First-principles data

Mn solute at the Σ13 (510)/[001] symmetrical tilt grain boundary of bcc Mo, one solute per 0.76 nm² of boundary area; DFT-r2SCAN (remark: only its sign was checked against measurements); ΔW<sub>sep</sub> per solute atom (Rice-Wang), as-cleaved solute site, negative for embrittlement -0.78 eV; change in work of separation per unit area (solute left in its as-cleaved position) -0.16 J/m2
tetragonal germanium(IV) oxide, aluminum substitutional on germanium adjacent to a gallium substitutional on germanium (Al<sub>Ge</sub>–Ga<sub>Ge</sub>), most favourable atomic arrangement for each defect charge; HSEsol (remark: not checked against measurements); (0/-1) charge transition level above the VBM 0.15 eV; pressure coefficient of the (0/-1) charge transition level with respect to the valence band edge -5 meV/GPa; ∂(E<sub>CBM</sub> − ε(0/-1))/∂P 57 meV/GPa
monoclinic ZrO2 [P21/c], Cl on O's site next to Ta on Zr's site, in its lowest form at each charge; DD-r2SCAN (remark: not checked against measurements); relaxation volume in charge state 0 1.7 Å^3
amorphous Ga<sub>2</sub>O<sub>3</sub> (a-Ga<sub>2</sub>O<sub>3</sub>), O atom (bonded to 3 Ga; 3.68 Å from the defect) (the higher in shift of 2 such) at an O vacancy (charge 0; the missing O was bonded to 4 Ga; nearest metals Ga at 2.0 Å, Ga at 2.1 Å, Ga at 2.3 Å, Ga at 2.3 Å and Ga at 3.1 Å); DFT-r2SCAN (remark: not checked against measurements; a learned potential made the glass; with the core hole its sign may differ); O 1s XPS binding energy shift (initial-state approximation) referenced to the mean of all O sites in the defect-free film -0.28 eV; initial-state O 1s core-level shift (CLS) from the same atom's binding energy in the pristine structure 0.06 eV
F/4H-SiC(11-20) at 29.8 F per nm², starting from the bare surface, 1.07 nm^2 surface supercell; r2SCAN+rVV10 (remark: a rebuilt layer, which a real surface needn't reach); initial mean Bader charge on lifted surface Si with 3 bonds to added F 2.75 e; average Bader atomic charge after the modification, for lifted surface Si bonded to 3 of the added F 3.30 e; mean d(Si–C) of intact back bonds before modification (lifted surface Si bearing 3 added F) 1.749 angstrom; mean d(Si–C) of intact back bonds after modification (lifted surface Si bearing 3 added F) 1.864 angstrom
Ga-Zn-O in the amorphous phase (Ga:Zn at. ratio 1:1), O atom (bonded to 2 Ga and 1 Zn; 3.64 Å from the defect) at an O vacancy (charge 0; the missing O was bonded to 2 Ga and 1 Zn; nearest metals Ga at 1.5 Å, Ga at 1.6 Å, Zn at 2.3 Å, Zn at 3.3 Å and Ga at 3.6 Å); LAK on r2SCAN geometries (remark: such values missed their lab check; a learned potential made the glass); oxygen-17 quadrupolar coupling C_Q -4.60 MHz
reaction Si2H6* → 2 SiH3* on Ni-terminated δ-Ni2Si(100) (axes b < a < c) precovered with 13.4 Si per nm², cell cross-section 1.05 nm^2; harmonic transition-state theory on r2SCAN+rVV10//rev-vdW-DF2 (remark: the same calculation in rev-vdW-DF2 missed its lab check on clean surfaces' barriers; the surface itself rearranges); common logarithm of the rate constant of the back reaction in s⁻¹ per site, at 300 °C and unit coverages -15.7
Ge(100)-(2×1), with one I on each dimer atom, etch step (*Ge)2(*GeI)GeI + I(g) → (*Ge)2GeI2 + *GeI• (I• breaking the Ge-Ge dimer bond), 1.28 nm² cell; r2SCAN+rVV10 (remark: this method missed its lab check on barriers; a barrierless path may exist; its electronic state is in doubt; semilocal DFT tends to lower or remove radicals' barriers; the product isn't quite the equation's); reverse activation energy from an intermediate 0.53 eV
gaseous Co(CO)2(NO)(PMe3), name: dicarbonyl(nitrosyl)(trimethylphosphine)cobalt; ωB97X-D3(BJ); bond angle ∠(C–Co–P) 99 deg; bond angle ∠(N–Co–P) 110 deg
gaseous CoCp(CO)(CNMe), name: carbonyl(cyclopentadienyl)(methyl isocyanide)cobalt; binary-encounter-Bethe (BEB) theory on Hartree-Fock orbitals with an ωB97M-V threshold (remark: not checked against measurements; its ionization threshold is unsure); electron-impact TICS at 8 eV 0.403 Å²; electron-impact TICS at 10 eV 1.04 Å²; electron-impact TICS at 12 eV 1.87 Å²; electron-impact TICS at 15 eV 3.40 Å²; electron-impact TICS at 20 eV 7.17 Å²; electron-impact TICS at 30 eV 13.8 Å²
an O dangling bond (backed by one Al and one H) near the interface of amorphous Al2O3 on monolayer WSe2, 0.9 Å into the amorphous Al2O3 from interface 2, total charge 0, reaction: O-H + H′2 → O-H′ + HH′; r2SCAN+rVV10 (remark: one path at one site in one model; an end point may not be fully relaxed; not checked against measurements); forward barrier height 1.57 eV; activation energy for the reverse reaction, E<sub>a</sub>,r 1.57 eV; reaction energy 0.00 eV
diffusion of the pair of substitutional Sn and a vacancy on Si sites along the (211) twin boundary in C11b MoSi2; RPBE (remark: not checked against measurements); [1-20] migration barrier 2.04 eV; [21-5] migration barrier 2.04 eV; excess migration barrier over bulk for the easiest direction 1.24 eV
θ-CuAl<sub>2</sub> with Sn substituted on Al sites at the (112)[1-10] symmetric tilt grain boundary, one solute per 0.83 nm² of boundary area; RPBE (remark: not checked against measurements; the fracture surfaces are metastable); ΔW<sub>sep</sub> per solute atom (Rice-Wang), as-cleaved solute site, negative for embrittlement -0.45 eV
amorphous multicomponent oxide with In, Ga and Zn cations in a mole ratio of 2:1:2, O atom (neighbours Ga at 1.85 Å (which has 4 O), Ga at 1.85 Å (4 O), In at 2.31 Å (5 O); 2.44 Å from the defect) at an O vacancy (charge 0; the missing O was bonded to 2 In and 2 Ga; nearest metals In at 1.9 Å, Ga at 2.1 Å, Ga at 2.2 Å, In at 2.4 Å and Zn at 2.9 Å), broadening = 1 eV, energy calibrated to expt. ZnO peak; LAK with a full core hole on r2SCAN geometries (remark: not checked against measurements; a learned potential made the glass; it may ionize in a larger cell); O K-edge XAS peak cross-section (1st of 3 peaks) 0.81 Mb; X-ray absorption cross-section σ at the 2nd of 3 O K-edge peaks 0.46 Mb; σ<sub>peak</sub> (O K-edge XAS, peak 3 of 3) 0.43 Mb
amorphous multicomponent oxide with In, Ga and Zn cations in a mole ratio of 3:1:2, In atom (bonded to 6 O; to 7 O without the defect; 3.69 Å from the defect) at interstitial H (charge -1; as a hydroxyl; nearest metals Zn at 2.6 Å, In at 2.8 Å, Ga at 2.8 Å, In at 2.8 Å and Zn at 2.9 Å); DFT-r2SCAN (remark: such values missed their lab check, which had only other elements; a learned potential made the glass; it may ionize in a larger cell; metals trap two of the electrons, and in HSE06 such forms are almost never as stable as charge +1); quadrupole coupling constant C_Q of ¹¹⁵In -139 MHz; η<sub>Q</sub> 0.84
amorphous SiO<sub>2</sub> (4.1 F nm⁻²), etch step (*O)3SiF + H(g) → (*O)2SiHF + *O• (H• breaking the Si-O back bond, from the Si side), initial bond lengths at one Si site: Si–F 1.56 Å, Si–O 1.61, 1.62, 1.63 Å, cell area 1.45 nm²; HSE06-D3(BJ)//r2SCAN+rVV10 (remark: not checked against measurements; one patch of a glass that a learned potential made; one site of one small amorphous model; the surface is metastable, as it has a lower form); binding energy of the reactant on the surface before reaction (negative if bound) -0.03 eV; energy change from the separated reactants to the product 0.99 eV